The recoil ejection of Cl from the surface of clean Si(100)-p(2×2) buckled-dimer surface after addition of 10.2 Cl atoms per nm² (kick along the outward normal to the Cl atom, which has 1 Cl-Si bond to the surface and is outermost, 1.18 nm² cell at 0 K, one trajectory after a recoil of 3.683 eV, the departing fragment being the kicked atoms with any ligands that hung on them, less any that have broken away) was studied in r2SCAN molecular dynamics, where its magnetic moment within the departing fragment's atomic spheres (at 13.4 fs) equals 0.00 μB, its magnetic moment within the departing fragment's atomic spheres (at 25.2 fs) equals 0.00 μB, its magnetic moment within the departing fragment's atomic spheres (at 46.36 fs) equals 0.00 μB, its magnetic moment within the departing fragment's atomic spheres (at 81.38 fs) equals 0.05 μB, its magnetic moment within the departing fragment's atomic spheres (at 152.93 fs) equals 0.05 μB and its magnetic moment within the departing fragment's atomic spheres (at 220.49 fs) equals 0.09 μB.
The recoil ejection of SiF(OH) from the surface of α-quartz SiO2(0001) with 9.7 geminal silanols per nm², then modified (added HF: 0.7 per nm²) (kick along the outward normal to the group SiF(OH) as a whole, which has 2 Si-O bonds to the surface and whose Si lies 3.17 Å below the highest atom, 1.44 nm² cell at 0 K, one trajectory after a recoil of 18.82 eV, the departing fragment being the kicked atoms with any ligands that hung on them, less any that have broken away) was studied in r2SCAN molecular dynamics (remark: may be off, as the trajectory didn't conserve energy well), where its magnetic moment within the departing fragment's atomic spheres (at 7.22 fs) equals 0.00 μB, its magnetic moment within the departing fragment's atomic spheres (at 14.74 fs) equals 0.00 μB, its magnetic moment within the departing fragment's atomic spheres (at 24.45 fs) equals 0.00 μB, its magnetic moment within the departing fragment's atomic spheres (at 38.94 fs) equals 0.00 μB, its magnetic moment within the departing fragment's atomic spheres (at 62.89 fs) equals 0.00 μB and its magnetic moment within the departing fragment's atomic spheres (at 95.36 fs) equals 0.00 μB.